We ran DFT-r2SCAN on the Ca-Ag-Au compound CaAg2Au9 (R-3m, rhombohedral) and found that its average QTAIM atomic volume of Ca is 14.6 Å³, its average QTAIM atomic volume of Ag is 19.4 Å³ and its average QTAIM atomic volume of Au is 20.5 Å³.
When the iron iridium oxide FeIrO5 (P-1, triclinic) is calculated with r2SCAN+U, the average QTAIM atomic volume of Fe is 7.7 Å³, the average QTAIM atomic volume of Ir is 10.4 Å³ and the average QTAIM atomic volume of O is 12.2 Å³.
We ran DFT-r2SCAN on the Mo-Ga-Al compound MoGaAl4 (Cmc2_1, orthorhombic) and found that its average QTAIM atomic volume of Mo is 23.1 Å³, its average QTAIM atomic volume of Ga is 18.3 Å³ and its average QTAIM atomic volume of Al is 12.6 Å³.
We ran r2SCAN+rVV10 on Ga2TeSe2 (I41md) and found that its average QTAIM atomic volume of Ga is 15.3 Å³, its average QTAIM atomic volume of Te is 47.0 Å³ and its average QTAIM atomic volume of Se is 31.9 Å³.
We ran DFT-r2SCAN on the Y-Nb-Ni-Sn compound YNbNi2Sn2 (Pmn2_1, orthorhombic) and found that its average QTAIM atomic volume of Y is 15.3 Å³, its average QTAIM atomic volume of Nb is 16.3 Å³, its average QTAIM atomic volume of Ni is 17.2 Å³ and its average QTAIM atomic volume of Sn is 25.3 Å³.
When the Y-Co-Ag compound Y5CoAg2 (Pbam, orthorhombic) is calculated with DFT-r2SCAN, the average QTAIM atomic volume of Y is 19.8 Å³, the average QTAIM atomic volume of Co is 32.7 Å³ and the average QTAIM atomic volume of Ag is 38.0 Å³.
We ran DFT-r2SCAN on the scandium osmium oxide Sc6OsO12 (R-3, rhombohedral) and found that its average QTAIM atomic volume of Sc is 8.5 Å³, its average QTAIM atomic volume of Os is 10.1 Å³ and its average QTAIM atomic volume of O is 12.8 Å³.
We ran r2SCAN+rVV10 on S2SeSr3 (P-3m1, trigonal) and found that its average QTAIM atomic volume of Sr is 19.1 Å³, its average QTAIM atomic volume of Se is 39.8 Å³ and its average QTAIM atomic volume of S is 36.2 Å³.
When the Pr-Ga compound PrGa6 (P4/nbm, tetragonal) is calculated with DFT-r2SCAN, the average QTAIM atomic volume of Pr is 21.7 Å³ and the average QTAIM atomic volume of Ga is 19.6 Å³.
When the V-W-Mo compound V3W2Mo3 (Immm, orthorhombic) is calculated with DFT-r2SCAN, the average QTAIM atomic volume of V is 11.1 Å³, the average QTAIM atomic volume of W is 17.7 Å³ and the average QTAIM atomic volume of Mo is 16.5 Å³.
We ran DFT-r2SCAN on the Sc-Fe-Ga compound Sc12Fe6Ga (Im-3, cubic) and found that its average QTAIM atomic volume of Sc is 14.5 Å³, its average QTAIM atomic volume of Fe is 25.7 Å³ and its average QTAIM atomic volume of Ga is 38.1 Å³.
We ran r2SCAN+U on the cesium lithium neptunium iodide Cs2LiNpI6 (R-3m, rhombohedral) and found that its average QTAIM atomic volume of Cs is 45.1 Å³, its average QTAIM atomic volume of Li is 4.2 Å³, its average QTAIM atomic volume of Np is 23.0 Å³ and its average QTAIM atomic volume of I is 55.3 Å³.
When the gold tin antimonide Au5SnSb2 (P2_1/m, monoclinic) is calculated with DFT-r2SCAN, the average QTAIM atomic volume of Au is 22.8 Å³, the average QTAIM atomic volume of Sn is 20.5 Å³ and the average QTAIM atomic volume of Sb is 22.2 Å³.
When Co3F5O (P-1, triclinic) is calculated with r2SCAN+U, the average QTAIM atomic volume of Co is 8.8 Å³, the average QTAIM atomic volume of O is 13.1 Å³ and the average QTAIM atomic volume of F is 12.4 Å³.
When palladium(II) fluorosulfate (P-3, trigonal) is calculated with r2SCAN+rVV10, the average QTAIM atomic volume of Pd is 14.3 Å³, the average QTAIM atomic volume of S is 3.7 Å³, the average QTAIM atomic volume of O is 15.1 Å³ and the average QTAIM atomic volume of F is 14.8 Å³.
When the Ni-Pd-Ga compound NiPdGa2 (P2_1, monoclinic) is calculated with DFT-r2SCAN, the average QTAIM atomic volume of Ni is 12.8 Å³, the average QTAIM atomic volume of Pd is 16.6 Å³ and the average QTAIM atomic volume of Ga is 12.4 Å³.